First-principles data

[r2SCAN] Tl₅K₆Rb₄Cl₁₅ in C2/m: high-frequency dielectric constant = 3.24